First-principles data

an O vacancy near the interface of orthorhombic Hf0.5Zr0.5O2(100) on amorphous SiO2, 0.3 Å into the orthorhombic Hf0.5Zr0.5O2 from interface 1; HISS (remark: one site in one model; a metastable level in HSE06; the same calculation in HSE06 missed its lab check); Et − EV (+2/+1, o-Hf0.5Zr0.5O2) 5.31 eV; Et − EV (+1/0, o-Hf0.5Zr0.5O2) 3.77 eV